1. monoclinic Cr1 P2 in C2/m, neutral vacant Cr site (Va_Cr), Cr-rich: r2SCAN energy of formation with atoms fixed at their unrelaxed positions 3.63 eV, change in total magnetic moment 0.0 μB
2. Rb2Cu(H2P2O7)2·2H2O in P-1, neutral H vacancy, site 2i at 0.25 0.46 0.03, H-rich: r2SCAN energy of formation with atoms fixed at their unrelaxed positions 2.85 eV, change in total magnetic moment 1 μB
3. tetragonal Si1 Zr2 in I4/mcm, neutral vacant Si site (Va_Si), Si-rich: r2SCAN energy of formation with atoms fixed at their unrelaxed positions 3.69 eV, change in total magnetic moment 0.0 μB
4. monoclinic As2 Nb1 in C2/m, neutral vacant Nb site (Va_Nb), Nb-rich: r2SCAN energy of formation with atoms fixed at their unrelaxed positions 4.99 eV, change in total magnetic moment 0.0 μB
5. SrPd2Si2 in I4/mmm, neutral Pd vacancy, Pd-rich: r2SCAN energy of formation with atoms fixed at their unrelaxed positions 2.21 eV, change in total magnetic moment 0.0 μB
6. FeSi in Pm-3m, neutral Fe vacancy, Fe-rich: r2SCAN energy of formation with atoms fixed at their unrelaxed positions 1.08 eV, change in total magnetic moment 0.0 μB
7. ferroelectric Sn2P2S6, neutral vacant P site (Va_P), site 2a at 0.33 0.14 0.77, P-rich: r2SCAN energy of formation with atoms fixed at their unrelaxed positions 6.62 eV, change in total magnetic moment 1 μB
8. tetragonal Ag2 Cu2 O3 in I4_1/amd, neutral vacant Ag site (Va_Ag), Ag-rich: r2SCAN energy of formation with atoms fixed at their unrelaxed positions 0.78 eV, change in total magnetic moment 1 μB
9. hexagonal BaZrSe3 in P63/mmc, neutral Zr vacancy, Zr-rich: r2SCAN+rVV10 (remark: Another defect let the crystal relax to a form that is 21 meV per atom lower, so the crystal is unstable at 0 K, and these numbers are for the undistorted form) energy of formation with atoms fixed at their unrelaxed positions 7.61 eV, change in total magnetic moment 0.0 μB
10. hexagonal Fe6 Sc1 Sn6 in P6/mmm, neutral vacant Fe site (Va_Fe), Fe-rich: r2SCAN energy of formation with atoms fixed at their unrelaxed positions 0.85 eV, change in total magnetic moment 3.2 μB
11. tetragonal Ag1 Ba2 Ge4 Mg3 in P-4m2, neutral vacant Ag site (Va_Ag), Ag-rich: r2SCAN energy of formation with atoms fixed at their unrelaxed positions 1.70 eV, change in total magnetic moment 0.0 μB
12. monoclinic C3 N6 Y2 in C2/m, neutral vacant Y site (Va_Y), Y-rich: r2SCAN energy of formation with atoms fixed at their unrelaxed positions 12.69 eV
13. triclinic Cu1 F6 Pt1 in P-1, neutral vacant F site (Va_F), site 2i at 0.42 0.7 0.87, F-rich: r2SCAN energy of formation with atoms fixed at their unrelaxed positions 3.30 eV, change in total magnetic moment -1 μB
14. monoclinic Ca2 O7 P2 in P2_1/c, neutral vacant O site (Va_O), site 4e at 0.33 0.59 0.57, O-rich: r2SCAN energy of formation with atoms fixed at their unrelaxed positions 5.47 eV, change in total magnetic moment 0.0 μB
15. brownmillerite Ca2MnGaO5 in Ima2, neutral vacant Ga site (Va_Ga), Ga-rich: r2SCAN+U energy of formation with atoms fixed at their unrelaxed positions 8.78 eV, change in total magnetic moment -3 μB
16. rhombohedral Al4 B6 O15 in R3, neutral vacant O site (Va_O), site 9b at 0.07 0.68 0.26, O-rich: r2SCAN energy of formation with atoms fixed at their unrelaxed positions 7.25 eV, change in total magnetic moment 0.0 μB